Simulation summary

r2SCAN ΔSCF on r2SCAN+rVV10 geometries run on (0001) face of beta-Si3N4 bearing 6.0 NH2 and 6.0 NH species per square nanometre, surface N atom (bonded to 2 H and 2 Si; donating 2 H bonds to N; 1.4 Å below the adsorbate-free surface's top heavy atom) beside the adsorbed product of the step N-WCl4* + N2H4 → N-WCl3(NHNH2)* + HCl (earlier: WCl5 binds at N-H and loses Cl as HCl), areal coverage of 0.67 per square nanometer (remark: its lab check passed, but had no case like this; the product may have lower forms) finished: N 1s core ionization energy (relative to the vacuum level of the surface with no adsorbate, calibrated using one experimental peak) = 402.85 eV, ΔBE(N 1s) vs. the substrate peak = 2.43 eV, initial-state part of BE(N 1s) − BE(substrate N 1s) = 1.97 eV, final-state contribution to the N 1s core-level shift relative to the substrate peak = 0.46 eV